Computed values

Compound & Symmetry & Method & Result \\
\hline
FeIr$_{2}$ & P-3m1, trigonal & r²SCAN & ε$_{2}$^inter(0.5 eV) 131; ε$_{2}$^inter(0.75 eV) 81; ε$_{2}$^inter(1 eV) 76; ε$_{2}$^inter(1.25 eV) 55; ε$_{2}$^inter(1.5 eV) 46; ε$_{2}$^inter(2 eV) 27 \\
CoNiTa$_{4}$ & I422, tetragonal & r²SCAN & ε$_{2}$^inter(3 eV) 19; ε$_{2}$^inter(5 eV) 13 \\
Rh$_{2}$SbSi & Pmn2$_{1}$, orthorhombic & r²SCAN & ε$_{2}$^inter(0.5 eV) 3.6; ε$_{2}$^inter(0.75 eV) 7.4; ε$_{2}$^inter(1 eV) 11; ε$_{2}$^inter(1.25 eV) 14; ε$_{2}$^inter(1.5 eV) 15; ε$_{2}$^inter(2 eV) 20 \\
In$_{2}$NbZr$_{3}$ & Cmmm, orthorhombic & r²SCAN & ε$_{2}$^inter(3 eV) 18; ε$_{2}$^inter(5 eV) 10 \\
Cu$_{2}$Ga$_{3}$Y$_{2}$ & Cmcm, orthorhombic & r²SCAN & ε$_{2}$^inter(3 eV) 10; ε$_{2}$^inter(5 eV) 9.5 \\
Ba$_{2}$Bi$_{3}$CaPd$_{4}$ & P-4m2, tetragonal & r²SCAN+rVV10 & ε$_{2}$^inter(3 eV) 10; ε$_{2}$^inter(5 eV) 6.8 \\
NbRh$_{5}$Ti$_{6}$ & Immm, orthorhombic & r²SCAN & ε$_{2}$^inter(3 eV) 17; ε$_{2}$^inter(5 eV) 12 \\
RhIrPt6 & P4/mmm & r²SCAN & ε$_{2}$^inter(3 eV) 12; ε$_{2}$^inter(5 eV) 4.2 \\